DFT results

Within DFT-PBEsol, a (100)-oriented film of RbMgAgTe₂ (about 9 Å thick, with S for the outermost Te) is found to have an E_vac − E_CBM of 2.80 eV.

Within optPBE-vdW, the CdHfF₆(001) surface (Fm3̄m, cubic) (12.6 Å film) is found to have an E_vac − E_CBM of 4.73 eV.

Within MS1, the (110) surface of MgCN₂ (magnesium cyanamide) (I4̄2d, tetragonal) (6.3 Å film) is found to have an E_vac − E_CBM of 1.79 eV.

Within DFT-PBEsol, the (111) surface of Cs2NpBr6 (Fm-3m) (6.3 Å film) (remark: doubtful: the run may have ended in a false, metastable or unconverged electronic or spin state) is found to have an E_vac − E_CBM of 4.72 eV.

Within DFT-PBEsol, a (001)-oriented film of LiCaAs (about 8 Å thick, with Sr for the outermost Ca) is found to have an E_vac − E_CBM of 1.73 eV.

Within HLE16, the Sr₂CdAs₂(100) surface (Cmc2₁, orthorhombic) (6.6 Å film) is found to have an E_vac − E_CBM of 3.31 eV.

The (100) surface of SrLaGaO4 (I4mm) (3.8 Å film) was studied in DFT-r2SCAN, where its E_vac − E_CBM equals 1.38 eV.

the ordered In₀.₈Ga₀.₂P₀.₈As₀.₂(010) surface (Imm2, orthorhombic) (4.1 Å film) was studied in HISS, where its E_vac − E_CBM equals 3.56 eV.

The (010) surface of Ag2CdSiS3Te (Cm) (3.9 Å film) was studied in DFT-r2SCAN, where its E_vac − E_CBM equals 3.59 eV.

The (010) surface of InScN2 (Pmc21) (6.1 Å film) was studied in DFT-r2SCAN, where its E_vac − E_CBM equals 3.86 eV.

Within DFT-PBEsol, N on the O site (NO) (site 2 of 2) in a sheet of MoO₂Cl₂ (molybdenum dichloride dioxide) (12.5% N) is found to have an E_vac − E_CBM of 7.45 eV.

The (010) surface of Cs2SnZn2Te4 (C2/m) (6.7 Å film) was studied in N12-SX, where its E_vac − E_CBM equals 1.34 eV.

Within DFT-PBEsol, the (110) surface of Ba2AuSb (Fm-3m) (14.3 Å film) is found to have an E_vac − E_CBM of 2.65 eV.

Within r2SCAN+rVV10, the Pb₂PdCl₆(001) surface (P2₁/c, monoclinic) (16.1 Å film) is found to have an E_vac − E_CBM of 4.77 eV.

Within BLYP+D3, the (100) surface of Ag3AsS4 (Pmn21) (15.5 Å film) is found to have an E_vac − E_CBM of 4.15 eV.

Within DFT (LDA), the ordered In₀.₅Ga₀.₅S(001) surface (C2/c, monoclinic) (11.9 Å film) is found to have an E_vac − E_CBM of 4.00 eV.

Within DFT-PBEsol, the ordered MgSe₀.₈Te₀.₂(100) surface (I4̄m2, tetragonal) (8.6 Å film) is found to have an E_vac − E_CBM of 3.54 eV.

The (110) surface of NaAuC2 (P4/mmm) (13.1 Å film) was studied in PBEsol+D3, where its E_vac − E_CBM equals 4.00 eV.

Within r2SCAN+D4, the (101) surface of BaIn2Te4 (P4/nbm) (8.1 Å film) is found to have an E_vac − E_CBM of 3.98 eV.

P on the Se site (PSe) in a sheet of ordered MoSSe₀.₅Te₀.₅ (1 in 6) was studied in HISS (remark: doubtful), where its E_vac − E_CBM equals 4.78 eV.

The (001) surface of SnNb2O6 (C2/c) (5.6 Å film) was studied in DFT-PBEsol (remark: doubtful: the cells may differ in a second way, such as a distortion that only some of them made, so their differences needn't come from the stated change), where its E_vac − E_CBM equals 4.11 eV.

the BaAg₂HfSe₄(010) surface (I222, orthorhombic) (11.4 Å film) was studied in DFT-HSE06, where its E_vac − E_CBM equals 3.89 eV.

A nanosheet of Ca₂PbBr₆ was studied in DFT-PBEsol, where its E_vac − E_CBM equals 3.41 eV.

Within vdW-DF2, a neutral vacancy on the F sublattice (VF) (site 1 of 3) in a sheet of Ge₂SnF₈ (33-atom cell) (remark: doubtful) is found to have an E_vac − E_CBM of 5.62 eV.